{"formula": "Mg transport along the coincidence interface of Rh(111) with SiO2(0001) (α-quartz, O-terminated)", "case": "coincidence-site match of 13:4 surface cells, θ = 13.9°, SiO2 strain -1.5%, -1.5%", "xc": "RPBE", "remark": "the same calculation in r2SCAN missed its lab check; an idealized interface; a lower state lies just beyond the searched zone", "E(substitutional Mg) − E(most stable Mg state there) [eV]": 0.00}
{"formula": "intragranular diffusion of Mg in bulk Cu", "xc": "rev-vdW-DF2", "remark": "the same calculation in r2SCAN missed its lab check", "E(substitutional Mg) − E(most stable Mg state there) [eV]": 0.00, "excess energy of the Mg_Cu–V_Cu defect complex over the most favorable Mg state there [eV]": 0.98}